DFT results

ordered Hf0.5Zr0.5O2 (space group Pc), (H_i + F_O) complex, polar orthorhombic phase, alternating Hf and Zr (001) planes, 0 charge state, 3-fold coordinated O site, C1 symmetry by HSE06 at r²SCAN's lattice → H–Hf bond length at the defect (96-site supercell, single k-point) 1.973 Å, F–H bond length at the defect (96-site supercell, single k-point) 2.055 Å
alpha-Al2O3 (space group R-3c), Hf on Al's site next to interstitial H, charge 0, C3 symmetry by RPBE at r²SCAN's lattice → H–Hf bond length at the defect 1.732 Å
monoclinic hafnium dioxide (space group P21/c), (H_i + F_O) complex, charge state -2, 4-fold coordinated O site, C1 symmetry by HSE06 at r²SCAN's lattice → shortest H–Hf bond length at the defect 1.928 Å, shortest F–Hf bond length at the defect 2.082 Å